Simulation summary

With r2SCAN+rVV10, we obtain for a restructured amorphous Si<sub>3</sub>N<sub>4</sub> surface bearing NH<sub>2</sub> and NH following exchange of 0.9 NH<sub>2</sub> per nm² for bromine (cell area 1.16 nm²) (remark: one patch of a glass that a learned potential made) a modification-induced vacuum level shift, measured against the potential deep inside the slab of 0.35 eV.